- monoclinic HfO2, cobalt interstitial, charge +3, spin 1, about Ci symmetry, nucleus: Hf with 7 O at 2.02 to 2.22 Å and 1 Co at 2.59 Å, 2.59 Å from the atom with the most spin, mean of 2 alike: DFT-HSE06 (remark: hardly checked against measurements for such a metal; the isotropic part lacks core polarization) ¹⁷⁷Hf principal hyperfine coupling constant (smallest in magnitude) -0.75 MHz, hafnium-177 hyperfine interaction tensor eigenvalue with the middle absolute value -1.50 MHz, ¹⁷⁷Hf principal hyperfine coupling constant (largest in magnitude) -1.91 MHz